Simulation summary

NaGaSSe, 2D form, same cell size and shape as InGaSSe by DFT (PBEsol) => density of states within about 0.2 eV of the Fermi level 1.416 states/eV per atom
NbRuB [P6̄2m, no. 189], same cell size and shape as NbFeB by DFT (PBEsol) => density of states within about 0.2 eV of the Fermi level 0.575 states/eV per atom
β-Zr [Im-3m] by DFT (r2SCAN) => density of states within about 0.2 eV of the Fermi level 1.768 states/eV per atom, mean Fermi velocity 4.096 10⁵ m/s
BaSrNb₂O₆ [Fm3̄m, no. 225] by DFT (r2SCAN) => density of states within about 0.2 eV of the Fermi level 0.256 states/eV per atom, shear modulus (Hill average) 93.10 GPa, Young's modulus (Hill average) 239.6 GPa, elastic constant C11 352.5 GPa, elastic constant C12 104.5 GPa, elastic constant C44 76.74 GPa